barium magnesium silicide (BaMgSi) (P-62m) was studied in DFT (r2SCAN), where its heat of formation equals -0.33 eV atom⁻¹. Within r2SCAN with spin-orbit coupling, lead fluoride (PbF2) (P-62c) is found to have a VB-edge spin splitting Δv from r2SCAN of 0.000 meV, a r2SCAN spin splitting at the conduction band minimum of 0.000 meV, a r2SCAN Rashba coefficient αR at the CBM of 0.00 eV Å and a r2SCAN VBM valley splitting of 0.000 meV.